Relaxed structures from a DFT study of these cases:
- a 2-atom Fe cluster on Cu(100)
- a single Fe adatom on Cu(100)
- a 3-atom Fe cluster on Cu(100)
- a 4-atom Fe cluster on Cu(100)
- a 5-atom Fe cluster on Cu(100)
- a 6-atom Fe cluster on Cu(100)

They can include metastable forms and reference structures, such as a clean host or a free molecule. Learned potentials proposed many of the starting structures, and made any amorphous part.

A slab (Cu80Fe4, net moment 12.4 μB), relaxed in r2SCAN+rVV10 with the first 32 atoms held:
84
Lattice="10.0709 0 0 0 10.0709 0 0 0 25.6" pbc="T T F"
Cu 0 0 2
Cu 2.518 0 2
Cu 5.035 0 2
Cu 7.553 0 2
Cu 0 2.518 2
Cu 2.518 2.518 2
Cu 5.035 2.518 2
Cu 7.553 2.518 2
Cu 0 5.035 2
Cu 2.518 5.035 2
Cu 5.035 5.035 2
Cu 7.553 5.035 2
Cu 0 7.553 2
Cu 2.518 7.553 2
Cu 5.035 7.553 2
Cu 7.553 7.553 2
Cu 1.259 1.259 3.78
Cu 3.777 1.259 3.78
Cu 6.294 1.259 3.78
Cu 8.812 1.259 3.78
Cu 1.259 3.777 3.78
Cu 3.777 3.777 3.78
Cu 6.294 3.777 3.78
Cu 8.812 3.777 3.78
Cu 1.259 6.294 3.78
Cu 3.777 6.294 3.78
Cu 6.294 6.294 3.78
Cu 8.812 6.294 3.78
Cu 1.259 8.812 3.78
Cu 3.777 8.812 3.78
Cu 6.294 8.812 3.78
Cu 8.812 8.812 3.78
Cu 0.001 2.518 5.562
Cu 2.51 2.518 5.562
Cu 5.037 2.519 5.567
Cu 7.558 2.523 5.567
Cu 0.002 5.039 5.565
Cu 2.515 5.039 5.566
Cu 5.04 5.041 5.567
Cu 7.556 5.039 5.572
Cu 0.003 7.556 5.572
Cu 2.512 7.552 5.563
Cu 5.036 7.554 5.562
Cu 7.557 7.555 5.565
Cu 2.509 10.062 5.559
Cu 5.036 10.064 5.562
Cu 7.557 10.069 5.566
Cu 10.069 10.065 5.563
Cu 3.759 1.241 7.313
Cu 1.25 1.255 7.35
Cu 6.307 1.256 7.328
Cu 3.774 3.789 7.328
Cu 3.772 8.804 7.35
Cu 8.814 1.259 7.351
Cu 1.261 3.777 7.353
Cu 6.301 3.783 7.356
Cu 8.819 3.777 7.353
Cu 1.266 6.286 7.368
Cu 3.777 6.296 7.351
Cu 6.295 6.301 7.353
Cu 8.818 6.3 7.357
Cu 1.257 8.81 7.367
Cu 6.295 8.814 7.353
Cu 8.804 8.819 7.368
Cu 4.991 2.474 9.002
Cu 7.536 0.008 9.13
Cu 10.06 0.006 9.09
Cu 0.019 2.519 9.096
Cu 2.496 2.502 9.096
Cu 7.624 2.514 9.134
Cu 0.008 5.03 9.097
Cu 2.525 5.018 9.13
Cu 5.032 5.106 9.134
Cu 7.578 5.06 9.097
Cu 2.523 7.542 9.09
Cu 5.037 7.572 9.097
Cu 7.548 7.561 9.097
Cu 10.069 7.552 9.089
Cu 5.019 10.049 9.096
Cu 2.515 10.068 9.085
Fe 6.142 1.393 10.827
Fe 3.911 3.624 10.828
Fe 6.282 3.764 10.808
Fe 5.197 2.679 12.537

A slab (Cu80Fe4, net moment 12 μB), relaxed in RPBE with the first 32 atoms held:
84
Lattice="10.3891 0 0 0 10.3891 0 0 0 26.409" pbc="T T F"
Cu 0 0 2.063
Cu 2.598 0 2.063
Cu 5.194 0 2.063
Cu 7.792 0 2.063
Cu 0 2.598 2.063
Cu 2.598 2.598 2.063
Cu 5.194 2.598 2.063
Cu 7.792 2.598 2.063
Cu 0 5.194 2.063
Cu 2.598 5.194 2.063
Cu 5.194 5.194 2.063
Cu 7.792 5.194 2.063
Cu 0 7.792 2.063
Cu 2.598 7.792 2.063
Cu 5.194 7.792 2.063
Cu 7.792 7.792 2.063
Cu 1.299 1.299 3.9
Cu 3.896 1.299 3.9
Cu 6.493 1.299 3.9
Cu 9.091 1.299 3.9
Cu 1.299 3.896 3.9
Cu 3.896 3.896 3.9
Cu 6.493 3.896 3.9
Cu 9.091 3.896 3.9
Cu 1.299 6.493 3.9
Cu 3.896 6.493 3.9
Cu 6.493 6.493 3.9
Cu 9.091 6.493 3.9
Cu 1.299 9.091 3.9
Cu 3.896 9.091 3.9
Cu 6.493 9.091 3.9
Cu 9.091 9.091 3.9
Cu 2.596 0.011 5.732
Cu 5.199 0.004 5.733
Cu 7.788 0.003 5.74
Cu 10.379 0.011 5.738
Cu 2.598 2.598 5.737
Cu 5.198 2.593 5.74
Cu 7.792 2.598 5.742
Cu 10.386 2.602 5.74
Cu 2.599 5.183 5.732
Cu 5.205 5.184 5.739
Cu 7.796 5.191 5.74
Cu 10.385 5.191 5.733
Cu 2.598 7.792 5.734
Cu 5.206 7.791 5.732
Cu 7.792 7.792 5.736
Cu 10.378 7.793 5.732
Cu 1.284 6.478 7.536
Cu 3.915 6.475 7.538
Cu 1.28 9.109 7.537
Cu 3.911 9.105 7.536
Cu 1.302 1.305 7.58
Cu 3.893 1.29 7.588
Cu 6.475 1.28 7.599
Cu 9.081 1.308 7.582
Cu 1.302 3.905 7.589
Cu 3.893 3.89 7.58
Cu 6.503 3.887 7.582
Cu 9.109 3.914 7.599
Cu 6.499 6.497 7.58
Cu 9.1 6.497 7.589
Cu 6.484 9.087 7.588
Cu 9.085 9.087 7.58
Cu 2.597 7.792 9.185
Cu 2.604 0.045 9.43
Cu 10.36 0.029 9.359
Cu 0.005 2.616 9.36
Cu 2.597 2.597 9.367
Cu 5.19 2.578 9.36
Cu 7.792 2.597 9.352
Cu 2.591 5.15 9.431
Cu 0.038 5.233 9.437
Cu 5.224 5.165 9.359
Cu 7.811 5.199 9.36
Cu 5.239 7.798 9.431
Cu 7.792 7.792 9.367
Cu 10.344 7.786 9.43
Cu 5.157 10.351 9.436
Cu 7.773 10.385 9.36
Fe 3.926 6.463 11.093
Fe 1.268 9.121 11.093
Fe 1.64 6.835 11.228
Fe 3.555 8.749 11.228

A slab (Cu80Fe4, net moment 12 μB), relaxed in RPBE with the first 32 atoms held:
84
Lattice="10.3891 0 0 0 10.3891 0 0 0 26.409" pbc="T T F"
Cu 0 0 2.063
Cu 2.598 0 2.063
Cu 5.194 0 2.063
Cu 7.792 0 2.063
Cu 0 2.598 2.063
Cu 2.598 2.598 2.063
Cu 5.194 2.598 2.063
Cu 7.792 2.598 2.063
Cu 0 5.194 2.063
Cu 2.598 5.194 2.063
Cu 5.194 5.194 2.063
Cu 7.792 5.194 2.063
Cu 0 7.792 2.063
Cu 2.598 7.792 2.063
Cu 5.194 7.792 2.063
Cu 7.792 7.792 2.063
Cu 1.299 1.299 3.9
Cu 3.896 1.299 3.9
Cu 6.493 1.299 3.9
Cu 9.091 1.299 3.9
Cu 1.299 3.896 3.9
Cu 3.896 3.896 3.9
Cu 6.493 3.896 3.9
Cu 9.091 3.896 3.9
Cu 1.299 6.493 3.9
Cu 3.896 6.493 3.9
Cu 6.493 6.493 3.9
Cu 9.091 6.493 3.9
Cu 1.299 9.091 3.9
Cu 3.896 9.091 3.9
Cu 6.493 9.091 3.9
Cu 9.091 9.091 3.9
Cu 2.606 -0.001 5.732
Cu 5.194 0 5.735
Cu -0.001 2.606 5.732
Cu 2.607 2.607 5.73
Cu 5.197 2.605 5.735
Cu 7.788 2.6 5.738
Cu 0 5.194 5.735
Cu 2.605 5.196 5.735
Cu 5.193 5.193 5.748
Cu 7.788 5.194 5.738
Cu 2.6 7.788 5.737
Cu 5.194 7.788 5.738
Cu 7.788 7.788 5.744
Cu 10.385 7.784 5.737
Cu 7.784 10.385 5.737
Cu 10.387 10.388 5.736
Cu 1.315 1.315 7.535
Cu 9.077 1.3 7.548
Cu 1.3 9.077 7.548
Cu 3.901 1.304 7.573
Cu 6.494 1.298 7.578
Cu 1.303 3.901 7.574
Cu 3.898 3.898 7.592
Cu 6.504 3.887 7.596
Cu 9.09 3.892 7.577
Cu 1.298 6.494 7.578
Cu 3.887 6.504 7.596
Cu 6.493 6.493 7.589
Cu 9.091 6.49 7.582
Cu 3.892 9.089 7.576
Cu 6.49 9.091 7.581
Cu 9.083 9.083 7.573
Cu 0.043 0.042 9.258
Cu 2.619 0.016 9.37
Cu 5.172 0.001 9.358
Cu 7.715 0.002 9.421
Cu 0.016 2.618 9.372
Cu 2.598 2.598 9.358
Cu 5.205 2.591 9.358
Cu 7.818 2.583 9.41
Cu 0 5.172 9.359
Cu 2.591 5.205 9.358
Cu 5.196 5.196 9.358
Cu 7.799 5.187 9.364
Cu 0.003 7.716 9.421
Cu 2.584 7.818 9.409
Cu 5.187 7.799 9.363
Cu 7.779 7.779 9.386
Fe 9.269 1.125 11.118
Fe 9.142 9.141 11.113
Fe 1.126 9.27 11.118
Fe 10.268 10.27 12.827

A slab (Cu80Fe5, net moment 16.1 μB), relaxed in r2SCAN+rVV10 with the first 32 atoms held:
85
Lattice="10.0709 0 0 0 10.0709 0 0 0 25.6" pbc="T T F"
Cu 0 0 2
Cu 2.518 0 2
Cu 5.035 0 2
Cu 7.553 0 2
Cu 0 2.518 2
Cu 2.518 2.518 2
Cu 5.035 2.518 2
Cu 7.553 2.518 2
Cu 0 5.035 2
Cu 2.518 5.035 2
Cu 5.035 5.035 2
Cu 7.553 5.035 2
Cu 0 7.553 2
Cu 2.518 7.553 2
Cu 5.035 7.553 2
Cu 7.553 7.553 2
Cu 1.259 1.259 3.78
Cu 3.777 1.259 3.78
Cu 6.294 1.259 3.78
Cu 8.812 1.259 3.78
Cu 1.259 3.777 3.78
Cu 3.777 3.777 3.78
Cu 6.294 3.777 3.78
Cu 8.812 3.777 3.78
Cu 1.259 6.294 3.78
Cu 3.777 6.294 3.78
Cu 6.294 6.294 3.78
Cu 8.812 6.294 3.78
Cu 1.259 8.812 3.78
Cu 3.777 8.812 3.78
Cu 6.294 8.812 3.78
Cu 8.812 8.812 3.78
Cu 7.548 0.006 5.577
Cu 10.067 0.007 5.569
Cu 2.53 2.5 5.559
Cu 5.055 2.5 5.562
Cu 7.559 2.511 5.565
Cu 10.069 2.51 5.558
Cu 2.522 5.035 5.56
Cu 5.05 5.029 5.56
Cu 7.545 5.037 5.565
Cu 10.064 5.046 5.562
Cu 2.514 7.567 5.556
Cu 5.035 7.557 5.564
Cu 7.535 7.563 5.57
Cu 10.057 7.571 5.566
Cu 2.52 10.067 5.569
Cu 5.038 10.063 5.571
Cu 3.816 3.748 7.308
Cu 1.26 3.753 7.288
Cu 8.808 3.775 7.334
Cu 1.259 6.342 7.307
Cu 3.784 6.303 7.313
Cu 8.775 6.32 7.33
Cu 3.798 1.233 7.357
Cu 1.264 1.259 7.36
Cu 6.321 1.26 7.385
Cu 8.83 1.283 7.382
Cu 6.321 3.765 7.366
Cu 6.274 6.282 7.373
Cu 1.248 8.824 7.369
Cu 3.752 8.787 7.381
Cu 6.258 8.8 7.376
Cu 8.796 8.833 7.359
Cu 2.537 5 8.947
Cu 0.015 5.072 8.948
Cu 0 0.037 9.116
Cu 2.511 0 9.107
Cu 7.554 0.009 9.104
Cu 2.573 2.492 9.079
Cu 5.08 2.494 9.098
Cu 5.044 4.984 9.116
Cu 7.473 7.583 9.101
Cu 10.028 7.636 9.141
Cu 5.03 10.04 9.101
Cu 0.071 2.533 9.188
Cu 7.629 2.539 9.171
Cu 7.509 5.012 9.179
Cu 4.958 7.497 9.182
Cu 2.463 7.562 9.2
Fe 3.537 5.956 10.835
Fe 8.76 6.353 10.791
Fe 1.581 3.915 10.876
Fe 9.22 4.091 10.929
Fe 1.071 6.143 10.897

A slab (Cu80Fe5, net moment 16.1 μB), relaxed in r2SCAN+rVV10 with the first 32 atoms held:
85
Lattice="10.0709 0 0 0 10.0709 0 0 0 25.6" pbc="T T F"
Cu 0 0 2
Cu 2.518 0 2
Cu 5.035 0 2
Cu 7.553 0 2
Cu 0 2.518 2
Cu 2.518 2.518 2
Cu 5.035 2.518 2
Cu 7.553 2.518 2
Cu 0 5.035 2
Cu 2.518 5.035 2
Cu 5.035 5.035 2
Cu 7.553 5.035 2
Cu 0 7.553 2
Cu 2.518 7.553 2
Cu 5.035 7.553 2
Cu 7.553 7.553 2
Cu 1.259 1.259 3.78
Cu 3.777 1.259 3.78
Cu 6.294 1.259 3.78
Cu 8.812 1.259 3.78
Cu 1.259 3.777 3.78
Cu 3.777 3.777 3.78
Cu 6.294 3.777 3.78
Cu 8.812 3.777 3.78
Cu 1.259 6.294 3.78
Cu 3.777 6.294 3.78
Cu 6.294 6.294 3.78
Cu 8.812 6.294 3.78
Cu 1.259 8.812 3.78
Cu 3.777 8.812 3.78
Cu 6.294 8.812 3.78
Cu 8.812 8.812 3.78
Cu 7.559 0.005 5.565
Cu 2.501 2.506 5.566
Cu 5.025 2.511 5.562
Cu 7.561 2.517 5.558
Cu 10.064 2.515 5.568
Cu 0.005 5.038 5.569
Cu 2.505 5.033 5.558
Cu 5.036 5.04 5.56
Cu 7.571 5.048 5.56
Cu 0.008 7.555 5.571
Cu 2.515 7.552 5.564
Cu 5.041 7.566 5.559
Cu 7.57 7.571 5.562
Cu 2.507 10.053 5.57
Cu 5.034 10.063 5.564
Cu 10.065 10.066 5.576
Cu 3.752 1.223 7.328
Cu 6.296 1.254 7.332
Cu 3.731 3.779 7.31
Cu 6.317 3.777 7.289
Cu 3.77 6.301 7.317
Cu 6.322 6.332 7.31
Cu 1.238 1.245 7.357
Cu 8.788 1.276 7.38
Cu 1.249 3.768 7.369
Cu 8.812 3.781 7.359
Cu 1.286 6.272 7.381
Cu 8.839 6.314 7.357
Cu 1.269 8.777 7.373
Cu 3.788 8.792 7.371
Cu 6.305 8.836 7.365
Cu 8.81 8.837 7.383
Cu 5 2.53 8.948
Cu 5.075 5.055 8.954
Cu 10.06 0.002 9.102
Cu 2.437 2.476 9.14
Cu 10.035 2.519 9.114
Cu 0.001 5.03 9.106
Cu 7.58 5.087 9.079
Cu 0.032 7.549 9.1
Cu 5.084 7.564 9.12
Cu 7.576 7.595 9.096
Cu 2.486 9.993 9.097
Cu 7.53 0.073 9.167
Cu 7.54 2.584 9.186
Cu 2.51 4.984 9.2
Cu 2.575 7.482 9.184
Cu 5.057 10.026 9.174
Fe 3.72 1.199 10.789
Fe 4.11 6.053 10.838
Fe 5.982 1.658 10.929
Fe 3.929 3.584 10.896
Fe 6.161 4.083 10.874

A slab (Cu80Fe5, net moment 15.7 μB), relaxed in r2SCAN+rVV10 with the first 32 atoms held:
85
Lattice="10.0709 0 0 0 10.0709 0 0 0 25.6" pbc="T T F"
Cu 0 0 2
Cu 2.518 0 2
Cu 5.035 0 2
Cu 7.553 0 2
Cu 0 2.518 2
Cu 2.518 2.518 2
Cu 5.035 2.518 2
Cu 7.553 2.518 2
Cu 0 5.035 2
Cu 2.518 5.035 2
Cu 5.035 5.035 2
Cu 7.553 5.035 2
Cu 0 7.553 2
Cu 2.518 7.553 2
Cu 5.035 7.553 2
Cu 7.553 7.553 2
Cu 1.259 1.259 3.78
Cu 3.777 1.259 3.78
Cu 6.294 1.259 3.78
Cu 8.812 1.259 3.78
Cu 1.259 3.777 3.78
Cu 3.777 3.777 3.78
Cu 6.294 3.777 3.78
Cu 8.812 3.777 3.78
Cu 1.259 6.294 3.78
Cu 3.777 6.294 3.78
Cu 6.294 6.294 3.78
Cu 8.812 6.294 3.78
Cu 1.259 8.812 3.78
Cu 3.777 8.812 3.78
Cu 6.294 8.812 3.78
Cu 8.812 8.812 3.78
Cu 0 2.518 5.561
Cu 2.511 2.518 5.564
Cu 5.035 2.518 5.567
Cu 7.56 2.518 5.564
Cu 0 5.04 5.564
Cu 2.512 5.041 5.565
Cu 5.035 5.042 5.565
Cu 7.559 5.041 5.565
Cu 0 7.553 5.57
Cu 2.513 7.553 5.564
Cu 5.035 7.553 5.561
Cu 7.558 7.553 5.564
Cu 0 10.066 5.564
Cu 2.512 10.065 5.565
Cu 5.035 10.064 5.565
Cu 7.559 10.065 5.565
Cu 3.765 1.247 7.327
Cu 6.306 1.247 7.327
Cu 3.765 3.788 7.327
Cu 6.306 3.788 7.327
Cu 1.254 1.259 7.352
Cu 8.817 1.259 7.352
Cu 1.254 3.776 7.352
Cu 8.817 3.776 7.352
Cu 1.261 6.293 7.364
Cu 3.777 6.299 7.352
Cu 6.294 6.3 7.352
Cu 8.81 6.293 7.364
Cu 1.26 8.814 7.364
Cu 3.777 8.807 7.352
Cu 6.294 8.807 7.352
Cu 8.81 8.814 7.364
Cu 5.035 2.518 8.981
Cu 0 0.005 9.095
Cu 0 2.518 9.107
Cu 2.459 2.517 9.129
Cu 7.612 2.518 9.129
Cu 0 5.031 9.095
Cu 2.516 5.037 9.112
Cu 7.555 5.038 9.112
Cu 5.036 5.094 9.129
Cu 0 7.553 9.086
Cu 2.523 7.553 9.095
Cu 5.035 7.553 9.107
Cu 7.548 7.553 9.095
Cu 5.035 10.012 9.129
Cu 2.516 10.069 9.111
Cu 7.555 10.069 9.112
Fe 3.841 1.323 10.854
Fe 6.228 1.325 10.852
Fe 3.843 3.71 10.853
Fe 6.231 3.713 10.853
Fe 5.035 2.518 12.547

A slab (Cu80Fe5, net moment 15.2 μB), relaxed in RPBE with the first 32 atoms held:
85
Lattice="10.3891 0 0 0 10.3891 0 0 0 26.409" pbc="T T F"
Cu 0 0 2.063
Cu 2.598 0 2.063
Cu 5.194 0 2.063
Cu 7.792 0 2.063
Cu 0 2.598 2.063
Cu 2.598 2.598 2.063
Cu 5.194 2.598 2.063
Cu 7.792 2.598 2.063
Cu 0 5.194 2.063
Cu 2.598 5.194 2.063
Cu 5.194 5.194 2.063
Cu 7.792 5.194 2.063
Cu 0 7.792 2.063
Cu 2.598 7.792 2.063
Cu 5.194 7.792 2.063
Cu 7.792 7.792 2.063
Cu 1.299 1.299 3.9
Cu 3.896 1.299 3.9
Cu 6.493 1.299 3.9
Cu 9.091 1.299 3.9
Cu 1.299 3.896 3.9
Cu 3.896 3.896 3.9
Cu 6.493 3.896 3.9
Cu 9.091 3.896 3.9
Cu 1.299 6.493 3.9
Cu 3.896 6.493 3.9
Cu 6.493 6.493 3.9
Cu 9.091 6.493 3.9
Cu 1.299 9.091 3.9
Cu 3.896 9.091 3.9
Cu 6.493 9.091 3.9
Cu 9.091 9.091 3.9
Cu 7.798 0.001 5.739
Cu 2.574 2.584 5.734
Cu 5.184 2.586 5.731
Cu 7.804 2.593 5.727
Cu 10.382 2.595 5.743
Cu 0.004 5.199 5.744
Cu 2.58 5.194 5.728
Cu 5.195 5.202 5.731
Cu 7.814 5.209 5.729
Cu 0.01 7.796 5.747
Cu 2.594 7.793 5.739
Cu 5.201 7.807 5.732
Cu 7.811 7.813 5.735
Cu 2.586 10.369 5.744
Cu 5.192 10.376 5.738
Cu 10.384 10.385 5.751
Cu 3.867 1.259 7.548
Cu 6.496 1.289 7.549
Cu 3.845 3.894 7.517
Cu 6.522 3.892 7.495
Cu 3.887 6.5 7.537
Cu 6.525 6.534 7.53
Cu 1.28 1.287 7.588
Cu 9.059 1.32 7.611
Cu 1.291 3.891 7.599
Cu 9.085 3.901 7.589
Cu 1.332 6.471 7.616
Cu 9.116 6.516 7.585
Cu 1.319 9.058 7.61
Cu 3.912 9.068 7.61
Cu 6.498 9.113 7.606
Cu 9.088 9.121 7.613
Cu 5.158 2.608 9.197
Cu 5.241 5.198 9.188
Cu 10.381 0.004 9.37
Cu 2.511 2.565 9.423
Cu 10.345 2.601 9.379
Cu 0.001 5.192 9.373
Cu 7.816 5.249 9.358
Cu 0.033 7.791 9.37
Cu 5.237 7.777 9.417
Cu 7.815 7.838 9.368
Cu 2.578 10.321 9.386
Cu 7.763 0.088 9.455
Cu 7.757 2.672 9.484
Cu 2.597 5.139 9.501
Cu 2.667 7.71 9.474
Cu 5.222 10.349 9.468
Fe 3.868 1.28 11.081
Fe 4.267 6.141 11.141
Fe 4.076 3.683 11.192
Fe 6.313 4.191 11.158
Fe 6.085 1.785 11.277

A slab (Cu80Fe5, net moment 14.8 μB), relaxed in RPBE with the first 32 atoms held:
85
Lattice="10.3891 0 0 0 10.3891 0 0 0 26.409" pbc="T T F"
Cu 0 0 2.063
Cu 2.598 0 2.063
Cu 5.194 0 2.063
Cu 7.792 0 2.063
Cu 0 2.598 2.063
Cu 2.598 2.598 2.063
Cu 5.194 2.598 2.063
Cu 7.792 2.598 2.063
Cu 0 5.194 2.063
Cu 2.598 5.194 2.063
Cu 5.194 5.194 2.063
Cu 7.792 5.194 2.063
Cu 0 7.792 2.063
Cu 2.598 7.792 2.063
Cu 5.194 7.792 2.063
Cu 7.792 7.792 2.063
Cu 1.299 1.299 3.9
Cu 3.896 1.299 3.9
Cu 6.493 1.299 3.9
Cu 9.091 1.299 3.9
Cu 1.299 3.896 3.9
Cu 3.896 3.896 3.9
Cu 6.493 3.896 3.9
Cu 9.091 3.896 3.9
Cu 1.299 6.493 3.9
Cu 3.896 6.493 3.9
Cu 6.493 6.493 3.9
Cu 9.091 6.493 3.9
Cu 1.299 9.091 3.9
Cu 3.896 9.091 3.9
Cu 6.493 9.091 3.9
Cu 9.091 9.091 3.9
Cu 0 2.597 5.734
Cu 2.589 2.597 5.735
Cu 5.195 2.597 5.737
Cu 7.8 2.598 5.735
Cu 0 5.2 5.736
Cu 2.592 5.2 5.738
Cu 5.195 5.203 5.736
Cu 7.798 5.2 5.738
Cu 0 7.792 5.746
Cu 2.592 7.792 5.736
Cu 5.195 7.792 5.734
Cu 7.798 7.792 5.736
Cu 0 10.384 5.736
Cu 2.592 10.384 5.738
Cu 5.195 10.381 5.736
Cu 7.797 10.384 5.738
Cu 3.885 1.288 7.549
Cu 6.504 1.288 7.549
Cu 3.886 3.906 7.549
Cu 6.504 3.906 7.549
Cu 1.297 1.298 7.577
Cu 9.092 1.298 7.577
Cu 1.297 3.896 7.577
Cu 9.093 3.896 7.577
Cu 1.303 6.489 7.592
Cu 3.896 6.495 7.577
Cu 6.494 6.495 7.577
Cu 9.087 6.489 7.592
Cu 1.303 9.094 7.592
Cu 3.896 9.089 7.577
Cu 6.494 9.089 7.577
Cu 9.086 9.095 7.592
Cu 5.195 2.597 9.249
Cu 0 0.006 9.363
Cu 2.602 0.005 9.395
Cu 7.787 0.005 9.395
Cu 0 2.597 9.367
Cu 2.532 2.597 9.413
Cu 7.858 2.598 9.413
Cu 0 5.189 9.363
Cu 2.602 5.19 9.395
Cu 7.787 5.19 9.395
Cu 5.195 5.26 9.413
Cu 0 7.792 9.357
Cu 2.603 7.792 9.363
Cu 5.195 7.792 9.367
Cu 7.786 7.792 9.363
Cu 5.195 10.324 9.413
Fe 3.994 1.397 11.139
Fe 6.393 1.399 11.141
Fe 3.996 3.796 11.141
Fe 6.395 3.798 11.139
Fe 5.192 2.597 12.862

A slab (Cu80Fe6, net moment 19.3 μB), relaxed in r2SCAN+rVV10 with the first 32 atoms held:
86
Lattice="10.0709 0 0 0 10.0709 0 0 0 25.6" pbc="T T F"
Cu 0 0 2
Cu 2.518 0 2
Cu 5.035 0 2
Cu 7.553 0 2
Cu 0 2.518 2
Cu 2.518 2.518 2
Cu 5.035 2.518 2
Cu 7.553 2.518 2
Cu 0 5.035 2
Cu 2.518 5.035 2
Cu 5.035 5.035 2
Cu 7.553 5.035 2
Cu 0 7.553 2
Cu 2.518 7.553 2
Cu 5.035 7.553 2
Cu 7.553 7.553 2
Cu 1.259 1.259 3.78
Cu 3.777 1.259 3.78
Cu 6.294 1.259 3.78
Cu 8.812 1.259 3.78
Cu 1.259 3.777 3.78
Cu 3.777 3.777 3.78
Cu 6.294 3.777 3.78
Cu 8.812 3.777 3.78
Cu 1.259 6.294 3.78
Cu 3.777 6.294 3.78
Cu 6.294 6.294 3.78
Cu 8.812 6.294 3.78
Cu 1.259 8.812 3.78
Cu 3.777 8.812 3.78
Cu 6.294 8.812 3.78
Cu 8.812 8.812 3.78
Cu 0.005 0 5.568
Cu 2.515 0.004 5.564
Cu 0.006 2.517 5.568
Cu 2.511 2.52 5.562
Cu 5.04 2.517 5.565
Cu 7.568 2.509 5.564
Cu 2.502 5.045 5.565
Cu 5.031 5.036 5.565
Cu 7.56 5.033 5.562
Cu 10.065 5.037 5.568
Cu 7.556 7.549 5.564
Cu 2.505 7.565 5.567
Cu 5.031 7.559 5.561
Cu 10.066 7.553 5.567
Cu 5.04 10.065 5.561
Cu 7.566 10.059 5.568
Cu 6.319 1.233 7.331
Cu 3.776 1.254 7.329
Cu 3.743 3.78 7.316
Cu 6.328 3.772 7.316
Cu 3.752 6.32 7.33
Cu 6.295 6.3 7.329
Cu 8.836 1.248 7.356
Cu 1.282 1.278 7.374
Cu 1.255 3.784 7.368
Cu 8.816 3.768 7.368
Cu 1.235 6.305 7.356
Cu 8.789 6.276 7.374
Cu 1.259 8.839 7.363
Cu 3.777 8.827 7.355
Cu 6.294 8.797 7.355
Cu 8.812 8.784 7.363
Cu 5.058 2.522 8.981
Cu 5.013 5.031 8.981
Cu 0.02 0.001 9.098
Cu 0.034 2.521 9.116
Cu 7.638 2.481 9.149
Cu 10.036 5.032 9.114
Cu 2.433 5.073 9.147
Cu 2.478 7.622 9.092
Cu 5.04 7.598 9.148
Cu 10.052 7.552 9.097
Cu 5.03 10.027 9.147
Cu 7.594 10.003 9.091
Cu 2.541 0.052 9.161
Cu 2.52 2.556 9.189
Cu 7.551 4.996 9.189
Cu 7.53 7.501 9.161
Fe 6.342 1.193 10.79
Fe 3.729 6.358 10.793
Fe 4.042 1.5 10.89
Fe 6.188 3.576 10.894
Fe 3.88 3.978 10.892
Fe 6.029 6.054 10.89

A slab (Cu80Fe6, net moment 19 μB), relaxed in r2SCAN+rVV10 with the first 32 atoms held:
86
Lattice="10.0709 0 0 0 10.0709 0 0 0 25.6" pbc="T T F"
Cu 0 0 2
Cu 2.518 0 2
Cu 5.035 0 2
Cu 7.553 0 2
Cu 0 2.518 2
Cu 2.518 2.518 2
Cu 5.035 2.518 2
Cu 7.553 2.518 2
Cu 0 5.035 2
Cu 2.518 5.035 2
Cu 5.035 5.035 2
Cu 7.553 5.035 2
Cu 0 7.553 2
Cu 2.518 7.553 2
Cu 5.035 7.553 2
Cu 7.553 7.553 2
Cu 1.259 1.259 3.78
Cu 3.777 1.259 3.78
Cu 6.294 1.259 3.78
Cu 8.812 1.259 3.78
Cu 1.259 3.777 3.78
Cu 3.777 3.777 3.78
Cu 6.294 3.777 3.78
Cu 8.812 3.777 3.78
Cu 1.259 6.294 3.78
Cu 3.777 6.294 3.78
Cu 6.294 6.294 3.78
Cu 8.812 6.294 3.78
Cu 1.259 8.812 3.78
Cu 3.777 8.812 3.78
Cu 6.294 8.812 3.78
Cu 8.812 8.812 3.78
Cu 0.014 0.016 5.563
Cu 2.525 0.004 5.573
Cu 7.558 0.01 5.559
Cu 0.009 2.52 5.565
Cu 2.512 2.512 5.572
Cu 5.026 2.499 5.566
Cu 7.553 2.507 5.565
Cu 0.008 5.035 5.561
Cu 2.512 5.034 5.565
Cu 5.021 5.026 5.567
Cu 7.545 5.03 5.568
Cu 0.015 7.566 5.56
Cu 2.521 7.56 5.566
Cu 5.023 7.552 5.561
Cu 7.552 7.557 5.564
Cu 5.032 10.069 5.565
Cu 6.271 3.737 7.321
Cu 8.818 3.768 7.33
Cu 6.254 6.294 7.322
Cu 8.833 6.299 7.296
Cu 6.29 8.819 7.324
Cu 8.834 8.845 7.319
Cu 3.794 1.235 7.382
Cu 6.301 1.236 7.372
Cu 1.26 1.282 7.383
Cu 8.82 1.277 7.363
Cu 1.243 3.794 7.374
Cu 3.756 3.757 7.35
Cu 1.262 6.307 7.355
Cu 3.764 6.286 7.362
Cu 1.276 8.832 7.36
Cu 3.795 8.802 7.375
Cu 7.528 5.024 8.962
Cu 7.595 7.571 8.987
Cu 0.021 0.038 9.1
Cu 7.604 0.008 9.13
Cu 2.512 2.523 9.106
Cu 5.022 2.466 9.125
Cu 2.492 5.037 9.112
Cu 4.952 4.972 9.119
Cu 0.015 7.601 9.099
Cu 2.509 7.55 9.104
Cu 2.546 10.069 9.102
Cu 7.552 2.463 9.167
Cu 10.049 2.582 9.152
Cu 0.014 5.113 9.16
Cu 5.005 7.529 9.16
Cu 5.088 10.022 9.192
Fe 6.345 6.17 10.791
Fe 6.577 8.612 10.849
Fe 6.276 3.756 10.893
Fe 8.622 4.04 10.878
Fe 8.654 6.506 10.917
Fe 7.43 5.151 12.569
